First-principles data

r2SCAN run on Pt₂AuCu₅ (I4/mmm), Pd dopant on a Cu site (next to 8 Cu and 4 Pt), on 1 of 20 sublattice sites finished: substitution energy = -0.11 eV
PBEsol+DMFT run on TaRuCoGa (F-43m) finished: largest long-lived d-shell local moment in the paramagnetic state = 0.555 Bohr magnetons, instantaneous d-shell moment (maximum over sites) = 1.485 Bohr magnetons
PBEsol run on Sr₂CaAu (Pnma) finished: formation enthalpy = -0.43 eV atom⁻¹
PBEsol+DMFT run on Cu₂ZnGeTe₄ (I4̄), Mn dopant on a Ge site, on 1 of 4 sublattice sites finished: largest long-lived d-shell local moment in the paramagnetic state = 4.658 Bohr magnetons, instantaneous d-shell moment (maximum over sites) = 4.700 Bohr magnetons
HSE06 run on cobalt phosphoselenide (Pca2₁), (100) surface, thickness t = 11.0 Å finished: theoretical band-gap energy = 1.00 eV
r2SCAN run on NbPt6Sn (P4/mmm), neutral Pt-on-Sn antisite, 32-atom cell finished: average DOS within approximately ±0.4 eV of the Fermi level = 0.511 states/eV per atom
HSE06 run on TaNiGa (F4̄3m), neutral Ga vacancy, pure-element reservoirs, 24-atom supercell (remark: doubtful: it includes the strain energy of another functional's geometry) finished: defect formation enthalpy ΔH_f = 4.93 eV
PBEsol run on InGa₄N₂As₃ (R3m), (112̄0) surface, thickness t = 3.7 Å finished: theoretical band-gap energy = 1.76 eV
r2SCAN+rVV10 run on MoVPt2Se8 (P2) (remark: doubtful) finished: formation enthalpy = -0.53 eV atom⁻¹
r2SCAN+D3(BJ) run on 3R-molybdenum disulfide, Se dopant on a Mo site, on 1 of 12 sublattice sites finished: substitution energy = 6.31 eV
LDA run on MgAgSe₂O₆ (C2/m), neutral interstitial O, supercell size: 30 atoms finished: average DOS within approximately ±0.4 eV of the Fermi level = 0.204 states/eV per atom
OFR2 run on La₂Pt₄AlGe₃ (P4̄m2), neutral Pt vacancy (site 3 of 3), supercell size: 30 atoms finished: average DOS within approximately ±0.4 eV of the Fermi level = 0.567 states/eV per atom
r2SCAN+SOC run on HfAgCuIn (F4̄3m) finished: average DOS within approximately ±0.2 eV of the Fermi level = 0.329 states/eV per atom, Fermi-surface average of v_F = 7.380 10⁵ m/s
r2SCAN+SOC run on Sr₂CaPt₄Ga₃ (P4̄m2), neutral Sr vacancy, pure-element reservoirs, 30-atom supercell (remark: doubtful: it includes the strain energy of another functional's geometry) finished: defect formation enthalpy ΔH_f = 2.84 eV
AM05 run on Si2SO3 (C2) (remark: doubtful: it includes the strain energy of another functional's geometry) finished: formation enthalpy = -2.18 eV atom⁻¹
TM run on Ni3P, (001) film, about 10 Å thick, with Pt for the outermost Ni finished: work function = 4.60 eV
HSE06 run on HfNi₄P₂ (P4₂/mnm), neutral P vacancy, supercell size: 28 atoms finished: average DOS within approximately ±0.4 eV of the Fermi level = 0.471 states/eV per atom
r2SCAN run on Hg₃ZnTe₄ (R3m), (112̄0) surface, thickness t = 4.5 Å finished: surface energy σ = 0.13 J m-2
r2SCAN run on Hf₂₃WO₆ (C2) finished: average DOS within approximately ±0.4 eV of the Fermi level = 0.545 states/eV per atom
r2SCAN+D3(BJ)-ATM run on La₆RhSb₂ (P31m) finished: average DOS within approximately ±0.4 eV of the Fermi level = 1.158 states/eV per atom
HSE06 run on Ca₄Ag₂Ga (R3̄m), (101̄1) surface, thickness t = 13.1 Å finished: work function = 2.65 eV
rMS-RPBEl run on Sr₂Au₄GaAl₃ (P4̄m2) finished: average DOS within approximately ±0.4 eV of the Fermi level = 0.445 states/eV per atom
r2SCAN+SOC run on silver gallium telluride (R3m) finished: average DOS within approximately ±0.2 eV of the Fermi level = 0.189 states/eV per atom, Fermi-surface average of v_F = 2.955 10⁵ m/s
HSE06 run on Pb₆Se₅Te (Pmmm), neutral Pb vacancy (site 4 of 4), supercell size: 24 atoms finished: theoretical largest energy gap near the Fermi level = 0.709 eV, theoretical electronic gap between occupied and empty levels = 0.000 eV
MACE-MPA-0 (machine-learned potential) run on LaPdAgSn₂ (P4/nmm), (100) surface, thickness t = 4.6 Å finished: surface energy σ = 0.79 J m-2
r2SCAN run on Zr₂Sn (Pnma), neutral interstitial Zr, supercell size: 24 atoms finished: average DOS within approximately ±0.4 eV of the Fermi level = 0.753 states/eV per atom
HSE06 run on Ta2Nb2Mn (I4/mmm) finished: average DOS within approximately ±0.2 eV of the Fermi level = 0.675 states/eV per atom
r2SCAN run on BaAuNiSn₂ (P4/nmm), (100) surface, thickness t = 9.4 Å finished: mean nearest-neighbor separation = 2.779 Å, slab thickness d between the centres of the outermost atoms = 7.627 Å, smallest interatomic separation = 2.522 Å
PET-MAD-S 1.6+D3(BJ) (machine-learned potential) run on RhSbSe₄ (C2/m) (remark: without LO-TO splitting) finished: top zone-centre optical mode = 241 cm⁻¹
r2SCAN run on La₂PtAs (Cmcm), (001) surface, thickness t = 8.7 Å finished: theoretical band-gap energy = 0.00 eV
r2SCAN run on Cr₄ZnC₂P (P6̄m2), (112̄0) surface, thickness t = 5.7 Å (remark: doubtful) finished: average DOS within approximately ±0.2 eV of the Fermi level = 0.649 states/eV per atom, spin polarization P close to the Fermi level = 21.98 %, highest spin moment of any atom = 2.940 Bohr magnetons
PBEsol run on Ga₅ScN₆ (C2/m) finished: m_e* = 0.38 mₑ